Simulation summary

Ba4ScCrRu2O12 (P4/mmm) / DFT (r2SCAN) / calculated band gap: 0.6 eV
RuSr2O5 (Cmce, orthorhombic) / DFT (r2SCAN) / largest local moment: 0.95 μB / saturation magnetization: 0.00 T / absolute value of the spin polarization at EF: 0.00 % / energetic preference for ferromagnetism over the lowest-lying alternative ordering: -25 meV per magnetic atom
V3O4 (I41md) / hybrid DFT (HSE06) / calculated smallest direct band-gap energy Eg,dir: 1.71 eV / density: 5.13 g cm⁻³ / decomposition energy ΔEd (compound minus competing phases): 68 meV per atom
Cs2Ag2HgAs2 (C2/m) / DFT (r2SCAN) / formation energy from the elements: -0.4 eV per atom
Mg2MnAl2V3O19P4HF (P1, triclinic) / r²SCAN+U / calculated smallest direct band-gap energy Eg,dir: 0.99 eV
six-layer hexagonal barium ruthenate / DFT (r2SCAN) / formation energy from the elements: -2.1 eV per atom
Ga2SrO3S (P-31c, trigonal) / r²SCANh / calculated band gap: 4.3 eV
(11-20) GaRhMn surface (P3m1, trigonal) / DFT (r2SCAN) / surface energy σ: 1.5 J/m2
MoCs8As14O4 (C2, monoclinic) / r²SCAN+rVV10 / bulk elastic modulus: 12 GPa
SbAsS3 (Pnma, orthorhombic) / HSE06+D3 / formation energy from the elements: -0.2 eV per atom
alpha-MoB2 (P6/mmm) / r²SCAN+DMFT at 600 K with a fixed double counting / magnetic-ion contribution to the states at the poorer edge of the DMFT gap (0 if there is no gap or a wide band sets it): 0.00 %
SrBa3O3 (P63/mmc, hexagonal) / DFT (r2SCAN) / mean atomic volume: 24 Å³/atom
IrLaSi (P213, cubic) / derived from VASP (r²SCAN) and from the RPA on formation and cohesion (on r²SCAN's orbitals) / RPA–DFT formation energy discrepancy: 0.18 eV per atom
GaZnCuSe2S (C222, orthorhombic), light: 638, lifetime: 1, gap: HSE06, bands: semilocal / HSE06, with r²SCAN's spin-orbit correction / calculated band-gap energy (Eg) in the PV cell: 1.64 eV
ScYF6 (Fm-3m, cubic) / AFQMC on cohesion (with the RPA's size correction) / atomisation energy per atom calculated with AFQMC: 6.02 eV per atom / relative correlation contribution to the cohesive energy: 21 %
GeRuO3 (P21/c, monoclinic) / DFT (r2SCAN) / mean atomic volume: 10 Å³/atom
InTe2 (C2/m, monoclinic) / r²SCAN+rVV10 / formation energy from the elements: -0.3 eV per atom
Gd2Sr2O5 (Pbam, orthorhombic) / DFT (r2SCAN) / largest local moment: 6.85 μB / saturation magnetization: 0.00 T / energetic preference for ferromagnetism over the lowest-lying alternative ordering: -2 meV per magnetic atom
Zr3FeCo8Al4 (Pm-3m) / DFT (r2SCAN) / mean atomic volume: 13 Å³/atom
Cr3Zr2Si5 (Ibam, orthorhombic) / DFT (r2SCAN) / formation energy from the elements: -0.4 eV per atom
(001) Ni4GeAs surface (Pnma, orthorhombic), NSP calculation / DFT (r2SCAN) / work function: 4.9 eV
Ga2MgO2 (Cm, monoclinic) / DFT (r2SCAN) / formation energy from the elements: -1.8 eV per atom
TiNiYS5 (P3, trigonal) / r²SCAN+rVV10 / density: 3.68 g cm⁻³ / decomposition energy ΔEd (compound minus competing phases): 112 meV per atom / E_coh per atom: 5.06 eV per atom / density of states at the Fermi level: 0.28 per eV per atom
MnSi2B2O8 (P321, trigonal) / r²SCAN+U / G-modulus: 43 GPa / E: 117 GPa
W16Ti17B32C17 (P-6m2, hexagonal) / DFT (r2SCAN) / formation energy from the elements: -0.7 eV per atom
CaZrAs (Cmme) / DFT (r2SCAN) / calculated band gap: 0.0 eV
Cs6Li4MgAs28 (Fd-3m) / hybrid DFT (HSE06) / formation energy from the elements: -0.3 eV per atom
PtSi2O6 (P21/c, monoclinic) / DFT (r2SCAN) / mean atomic volume: 14 Å³/atom
CaNiN (calcium nickel nitride) (P42/mmc, tetragonal), double counting: fixed, bands: r2scan, kelvin: 600 / r²SCAN+DMFT at 600 K with no U on the anions and a fixed double counting, paramagnetic / charge gap of the paramagnetic DMFT solution: 0.0 eV / DMFT mass enhancement: 1.35 / DMFT electronic specific heat coefficient per formula unit: 4.0 mJ/(mol K²) / max. long-lived local moment mz (DMFT, PM phase): 0.12 μB / largest DMFT instantaneous local moment m_inst along the spin quantisation axis: 1.03 μB
Cu2AcLaO6 (R32, rhombohedral) / r²SCAN+U / total magnetic moment per atom: 0.0 μB per atom
Ba4MnFeWSbO12 (P42mc) / DFT (r2SCAN) / largest altermagnetic band splitting: 0.54 eV / average altermagnetic (AM) splitting of opposite-spin bands: 0.152 eV / altermagnetic (AM) stabilisation energy ΔE = min(E_non-AM) − min(EAM): 9.1 meV per magnetic atom
Cu2YO4 (C2/c, monoclinic) / DFT (r2SCAN) / density: 6.13 g cm⁻³ / decomposition energy ΔEd (compound minus competing phases): -47 meV per atom / E_coh per atom: 5.23 eV per atom